Simulation summary

Crystal	Symmetry	Method	Result
Tl2BaNp3O12	C2/m, No. 12	r2SCAN+U	other spins edge below the valence band top 0.10 eV; other spins edge above the conduction band bottom 0.01 eV
Y4Mg	R-3m, No. 166	r²SCAN	resistivity times mean free path along worst axis 77.4 ×10⁻¹⁶ Ω m²; spin polarisation of current 8 %
MnSbPoO6	Cc, No. 9	r2SCAN+U	nearest neighbours (Mn–O) 1.92 Å; nearest neighbours (Sb–O) 1.97 Å; nearest neighbours (Po–O) 2.13 Å
Ca3Ag2Zn2Sb4	P-3m1, No. 164	HSE06	calculated band gap with spin-orbit coupling 0.00 eV
SrAg2InF8	P-1, No. 2	HSE06	calculated band gap 0.41 eV
PtAl6Si2	P-62m, No. 189	r²SCAN	nearest neighbours (Al–Si) 2.50 Å; nearest neighbours (Pt–Al) 2.56 Å
Rb2AgPu3O12	R-3m, No. 166	r²SCAN	nearest neighbours (Pu–O) 1.81 Å; nearest neighbours (Ag–O) 2.42 Å; nearest neighbours (Rb–O) 3.07 Å
BaRh2B2	I4/mmm, No. 139	r²SCAN	colour CIELAB (L*) 68; colour CIELAB (a*) -3; colour CIELAB (b*) 2; colour CIELAB (C*) 4